{"formula": "P2-sodium cobalt oxide(11-20) surface", "sg": "No. 194", "case": "7.3 Å film", "xc": "GGA-PBE", "work function [eV]": 2.9}
{"formula": "germanium monosulfide (GeS)", "sg": "No. 160", "case": "Bi at the Ge position, under -3% of biaxial strain in the (0001) plane, 1 in 16", "xc": "PET-OMat-S (machine-learned potential)", "ΔE_sub [eV]": 0.5}
{"formula": "zirconium oxide (ZrO2)", "sg": "No. 62", "case": "neutral He at an interstitial site, 24-atom cell, O-rich", "xc": "GGA-PBEsol", "formation energy [eV]": 0.0}
{"formula": "HfTa2Ge2Si4(001) surface", "sg": "No. 21", "case": "6.7 Å film", "xc": "GGA-PBEsol", "surface energy σ [J/m²]": 2.7}
{"formula": "Pt2SSe3", "sg": "P2/m", "xc": "r2SCAN+D3(BJ)", "average interlayer spacing [Å]": 5.269}
{"formula": "cubic SrTiO3", "sg": "Pm-3m", "case": "Ba substituting for Sr, 1 in 8", "xc": "GGA-PBE", "remark": "doubtful: it includes the strain energy of another functional's geometry", "ΔE_sub [eV]": 0.3}
{"formula": "TiCu(11-20) surface", "sg": "No. 187", "case": "7.9 Å film", "xc": "LDA", "remark": "doubtful: it includes the strain energy of another functional's geometry", "surface energy σ [J/m²]": 2.1}
{"formula": "Ge3Si2C", "sg": "No. 156", "case": "Sb at the Si position (site 1 of 2), 1 in 8", "xc": "GGA-PBE", "density of electronic states g(E) within roughly 0.4 eV on either side of the Fermi level [states/eV per atom]": 0.165}